With r²SCAN, we obtain for TiRuO<sub>3</sub> [R3c, no. 161] a lattice constant a of 4.880 Å, a lattice constant c of 14.94 Å, a density of 6.367 g/cm³, a mean distance to the nearest neighbour of 1.962 Å, a shortest distance from Ti to its first shell of neighbours of 1.939 Å and a longest distance from Ti to its first shell of neighbours of 2.109 Å.
Calculations on TaNb<sub>4</sub>N<sub>5</sub> [Cm, no. 8] (+1.5% biaxial strain in the (001) plane) with PET-MAD-S 1.6 (machine-learned potential) yield an energy relative to the unstrained cell of 8.948 meV/atom and a mean in-plane stress, positive in tension of 8.762 GPa.